Li2ZnSnSe4 (Pc), Cu on Zn's site; HSE; transition level above valence band (0/-1): 1.06 eV; transition level below conduction band (0/-1): 1.51 eV
orthorhombic AgPS₄Zn (Pna2₁), interstitial H, optimal growth conditions for forming the defect; r2SCAN with HSE06 band edges (remark: further charges may be stable); formation energy with Fermi level at valence band top (charge +1): -0.05 eV; formation energy with Fermi level at valence band top (charge 0): 2.08 eV; formation energy with Fermi level at valence band top (charge -1): 3.62 eV